Calculated properties

[r²SCAN] sillimanite (Al2SiO5): r2SCAN full-QHA average linear CTE at room temperature = 3.0 10⁻⁶/K, percentage of the positive CTE contribution offset by negative-Grüneisen modes at room temperature (r2SCAN) = 14 %, ratio of lattice thermal conductivity to coefficient of linear thermal expansion at room temperature (r2SCAN) = 6.37 MW/m [observed: linear thermal expansion coefficient = 5 10⁻⁶/K (sillimanite, mean value up to 1200 C)]
[r²SCAN] Ti4NbC3N2 (space group I4/mmm): mass density = 5.71 g cm⁻³, E_compound − E_competing phases = 23 meV atom⁻¹, atomization energy per atom = 7.06 eV atom⁻¹, Fermi-level density of states = 0.35 per eV per atom
[AMSET without the carriers' screening of phonons (r2SCAN's bands fitted to HSE06's, with spin-orbit coupling)] Ge1 Rh1 Te1 (space group Pbca): electron mobility at 600 K (AMSET) = 90 cm2/V·s, maximum n-type power factor at 600 K (AMSET) = 20.9 μW/(cm K²), Seebeck coefficient calculated with AMSET at 600 K and an electron concentration of 10¹⁹ cm⁻³ = -313 μV K⁻¹, peak n-type ZT at 600 K with an assumed lattice thermal conductivity = 0.76, electron mobility μ_e at 600 K along the second-highest-mobility axis (AMSET) = 79 cm2/V·s, electron POP scattering rate at 600 K (undoped crystal) = 34.0 per ps
[anisotropic Eliashberg theory in PBEsol] B4 C1 N2 (space group Imma): anisotropic Eliashberg T_c = 0.8 K
[r²SCAN] H2 N6 Zr7 (space group P63/mmc): volume per atom = 11.4 Å³ per atom
[r2SCAN, with HSE06's ε∞] Gd3 Na2 O20 V1 W4 (space group I-4): highest optical phonon frequency for q → 0 including the nonanalytic term = 939 1/cm, width of the negative-permittivity region between 770 and 1250 cm⁻¹ = 88 1/cm
[r²SCAN] pyrite-type tin dioxide, (111) surface: E_surf = 1.31 J m-2
[r2SCAN+U, with HSE06's ε∞] Al19CrO30 (space group P1): static k value = 10.0
[r2SCAN+rVV10] Be1 Se4 Zn3 (space group I-42m), (102) surface: E_surf = 0.58 J m-2
[r2SCAN0] HgSi2O5 (space group P-1): calculated band gap = 6.31 eV
[r2SCAN+DMFT at 600 K with no U on the anions] PbVO3 (space group Imma): photon energy at which an insulator's DMFT absorption coefficient reaches 5 μm⁻¹ = 1.3 eV, DMFT-calculated solar absorptivity of the insulator at a film thickness of 200 nm = 61 %, α_DMFT(λ = 633 nm) = 8.4 per μm, DMFT-calculated reflectivity R at λ = 633 nm = 19 %
[r²SCAN] B6 N4 O4 Sr1 (space group C2/c), temperature: 300: phonon thermal conductivity along the c axis at room temperature from r2SCAN Boltzmann transport calculations = 2.61 W m⁻¹ K⁻¹